Simulation summary

At the r2SCAN level, Nb3Ru2Au (P4/mmm) shows an electronic DOS at the Fermi energy of 0.77 per eV per atom.
At the r2SCAN level, PdAgZn2 (P4/mmm) shows a ⟨V_Bader⟩(Pd) of 17.1 Å3, a ⟨V_Bader⟩(Ag) of 17.7 Å3 and a ⟨V_Bader⟩(Zn) of 12.1 Å3.
According to r2SCAN, Mg8Sn (I4/mmm) has a hyperbolic window width of 0.00 eV and a mean interband ε″ (800–2500 nm) of 59.
At the r²SCAN+U level, RbMnCl2F (P4/mmm) shows a net magnetic moment μ of 0.00 μ_B/atom.
According to r2SCAN, Co2RhAl8 (Immm) has a principal component of the electric field gradient at the cobalt site of 2.73 ×10²¹ V/m², an EFG asymmetry parameter η at the Co site of 0.02, a magnitude of the Co quadrupole coupling constant of 27.7 MHz, a highest Co NQR frequency of 5.93 MHz, a principal component of the electric field gradient at the rhodium site of -3.05 ×10²¹ V/m² and an EFG asymmetry parameter η at the Rh site of 0.09.
According to r²SCAN+rVV10, Sr2BiGaSe5 (Cmc21) has a mean atomic volume of 27.2 Å^3/atom.
According to r2SCAN, Mn3Al4 (C2/m) has a nearest-neighbour Mn–Mn distance of 2.65 Å, a nearest-neighbour Al–Al distance of 2.66 Å and a minimum Mn–Al interatomic distance of 2.68 Å.
At the r2SCAN level, Ge5Si11 (P1) shows an elastic tensor component C44 of 61.9 GPa, an elastic tensor component C55 of 68.5 GPa, an elastic tensor component C66 of 59.7 GPa, an elastic tensor component C14 of -1.8 GPa, an elastic tensor component C15 of -2.6 GPa and an elastic tensor component C16 of -13.1 GPa.
At the r²SCAN+rVV10 level, RbKPtP2 (Cmcm) shows a c-axis hole mass m_h,c of 0.14 m_0 and a m*_h,a of 34 m_0.
According to r²SCAN+rVV10, Mg2Cd2TeSe3 (C2) has a 4d orbital population per Cd atom (occupied states) of 10, a Cd 4d-band center vs. VBM (occupied states) of -7.68 eV, a 5s orbital population per Te atom (occupied states) of 1.9, a Te 5s-band center vs. VBM (occupied states) of -10.13 eV, a 5p orbital population per Te atom (occupied states) of 5.2 and a Te 5p-band center vs. VBM (occupied states) of -1.31 eV.
According to r²SCAN+rVV10, CsCr5Te8 (C2/m) has a 5p orbital population per Cs atom (occupied states) of 6.0, a centre of gravity of the occupied Cs 5p states with respect to the Fermi energy of -9.37 eV, a 3d orbital population per Cr atom (occupied states) of 4.9, a centre of gravity of the occupied Cr 3d states with respect to the Fermi energy of -2.37 eV, a 5s orbital population per Te atom (occupied states) of 1.8 and a centre of gravity of the occupied Te 5s states with respect to the Fermi energy of -11.35 eV.
According to r2SCAN, SrHgCd (P-6m2) has a maximum ρλ over the transport axes of 16.2 ×10⁻¹⁶ Ω m².
According to r²SCAN+U, CrO(OH) (Pmn21) has a 3d orbital population per Cr atom (occupied states) of 4.1, a Cr 3d-band center vs. VBM (occupied states) of -2.21 eV, a 2p orbital population per O atom (occupied states) of 5.0, an O 2p-band center vs. VBM (occupied states) of -3.96 eV, a 1s orbital population per H atom (occupied states) of 0.3 and a H 1s-band center vs. VBM (occupied states) of -6.97 eV.
At the r²SCAN+rVV10 level, La4RuSe2S (P2/m) shows a bulk modulus K of 69 GPa.
According to r2SCAN, TiCrMnIr (F-43m) has a 450 nm reflectance of 55 %, a 550 nm reflectance of 59 %, a 633 nm reflectance of 57 % and a 650 nm reflectance of 56 %.
According to r2SCAN, ZrTiNb (C2/m) has a CIELAB lightness L* of 81, a redness (a*) of 0.00, a CIE b* of 3 and a colour coordinate C* (CIELAB) of 3.
According to r²SCAN+U, NiP2TeO9 (Pnma) has an electron effective mass along the b axis of 0.60 m_0, an effective electron mass in the a direction of 1.3 m_0 and an effective electron mass in the c direction of 1.8 m_0.
According to r2SCAN, ScNb3(PO4)6 (R3) has a bulk modulus K of 66 GPa.
At the r2SCAN level, YPt8Ag3 (R3m) shows a mean atomic volume of 17.5 Å^3/atom.
According to r²SCAN+rVV10, Rb3Ce3ZrSe8 (R-3m) has a 4p orbital population per Rb atom (occupied states) of 6.0, a Rb 4p-band center vs. VBM (occupied states) of -11.69 eV, a 5d orbital population per Ce atom (occupied states) of 1.7, a 4f orbital population per Ce atom (occupied states) of 1.2, a Ce 4f-band center vs. VBM (occupied states) of -0.26 eV and a 4d orbital population per Zr atom (occupied states) of 2.5.
At the r²SCAN + spin-orbit coupling level, FrRb3I4 (Cmmm) shows a spin splitting of the valence band of 0.00 meV, a k-linear spin-splitting coefficient of the valence band of 0.00 eV Å, a conduction-band spin splitting Δ_c of 0.00 meV and a CB spin-splitting coefficient α of 0.00 eV Å.
At the r²SCAN+rVV10 level, Zn(dca)2 (Pnma) shows a band gap pressure coefficient of -97.3 meV/GPa, a computed band-gap deformation potential dE_g/d ln V of 1.47 eV, a computed derivative of the smallest direct gap with respect to ln V of 2.00 eV and a bulk modulus of elasticity of 15.1 GPa.
According to r2SCAN, SrAgHg2F8 (I-4m2) has a magnetisation μ_0M of 0.067 T.
According to r2SCAN, monoclinic gadolinium aluminium borate (C2) has a 5d orbital population per Gd atom (occupied states) of 1.1, a Gd 5d-band center vs. VBM (occupied states) of -3.06 eV, a 4f orbital population per Gd atom (occupied states) of 7.1, a Gd 4f-band center vs. VBM (occupied states) of -2.58 eV, a 3p orbital population per Al atom (occupied states) of 0.7 and an Al 3p-band center vs. VBM (occupied states) of -4.53 eV.